* VCoNi2Si5(100) surface in Imm2, 3.8 Å film: vdW-DF3-opt2 (remark: doubtful: it includes the strain energy of another functional's geometry) surface energy 1.88 J/m2
* TlCu3Se2 in C2/m, (100) surface, 13.8 Å film: HSE06 hybrid DFT mean distance to the nearest neighbour 2.549 Å, distance between the film's outermost nuclei 12.47 Å, shortest distance between two atoms 2.326 Å